First-principles data

rhombohedral Mo5O12 (R-3c)
functional: r²SCAN+U
net magnetization: 0.00 μB/atom

tetragonal NiPdF4 (P-421m)
functional: r²SCAN+U
net magnetization: 0.00 μB/atom

Li2Si2O5·10H2O (Cc)
functional: r²SCAN+rVV10
net magnetization: 0.00 μB/atom

monoclinic HgGeSe (P21/m)
functional: r²SCAN+rVV10
net magnetization: 0.00 μB/atom

MoMn5C3 (Cm)
functional: DFT-r2SCAN
remark: the magnetic order is undecided
net magnetization: 1.38 μB/atom

BiNi2AlO6 (R3)
functional: r²SCAN+U+rVV10
net magnetization: 0.00 μB/atom

monoclinic Eu2Y2Se5 (P21/c)
functional: DFT-r2SCAN
remark: the magnetic order is undecided
net magnetization: 1.56 μB/atom

cubic MoMnGa8 (Pm-3m)
functional: DFT-r2SCAN
net magnetization: 0.07 μB/atom

Sc4C3 (R-3m)
functional: DFT-r2SCAN
net magnetization: 0.00 μB/atom

monoclinic Y3Rh2Ge (P21/m)
functional: DFT-r2SCAN
net magnetization: 0.00 μB/atom

orthorhombic AlNbIrTe5 (Pnma)
functional: r²SCAN+rVV10
net magnetization: 0.00 μB/atom

orthorhombic Zn2Al2O5 (Pmc21)
functional: DFT-r2SCAN
net magnetization: 0.00 μB/atom

orthorhombic La3Ni (Cmcm)
functional: DFT-r2SCAN
remark: the magnetic order is undecided
net magnetization: 0.10 μB/atom

monoclinic Pb2HfReO6 (C2/m)
functional: DFT-r2SCAN
net magnetization: 0.00 μB/atom

triclinic La3GdRuI5 (P1)
functional: DFT-r2SCAN
remark: the magnetic order is undecided
net magnetization: 0.40 μB/atom

monoclinic Tl2MoO6 (C2/c)
functional: DFT-r2SCAN
net magnetization: 0.00 μB/atom